First-principles data

## Cd1 In2 O6 Sn1 (space group R3), +3% uniaxial strain along [1-100], other dimensions held
r²SCAN results
calculated smallest direct gap: 1.487 eV

## orthorhombic cesium lead tribromide, +1.2% uniaxial strain along [100]
r²SCANh+SOC results
calculated E_gap: 3.32 eV

## ordered Hf0.5Zr0.5PtSe2Te2 (space group C2/m)
rVV10 results
average volume per atom: 26.1 Å3/atom

## ordered ZnS0.25Se0.25Te0.5 (space group Cm), +3% uniaxial strain along [010]
N12 results
average volume per atom: 24.7 Å3/atom

## ordered ZrCuSiAs0.5P0.5 (space group P4mm)
LAK results
average volume per atom: 16.1 Å3/atom

## C6 Mo1 Nb2 Ta1 Ti2 (space group C2), -1% biaxial strain in the (001) plane
PET-MAD-S 1.6 (machine-learned potential) results
remark: without LO-TO splitting
highest-frequency Γ mode without LO–TO splitting: 687 1/cm

## ordered In0.4Ga0.6As0.8Sb0.2 (space group R3m), +1% biaxial strain in the (0001) plane
GFN1-xTB (tight binding) results
average volume per atom: 26.3 Å3/atom

## Ag1 Sc1 Te2 (space group P-4m2)
PBEsol results
calculated E_gap: 1.25 eV

## Cu1 Hf1 Zr2 (space group P4/mmm)
optB88-vdW results
remark: without LO-TO splitting
highest-frequency Γ mode without LO–TO splitting: 177 1/cm

## Cd1 Cl4 Na2 (space group Cmmm)
r²SCAN+D3(BJ) results
calculated smallest direct gap: 4.643 eV

## Ag1 Ta2 W2 (space group I4/mmm)
vdW-DF2 results
remark: doubtful: it relaxed to a cell whose proportions differ from the given one's by over 8%
ΔHf: 0.24 eV/atom

## magnesium cyanamide (space group I-4m2)
HSE06 results
calculated smallest direct gap: 5.388 eV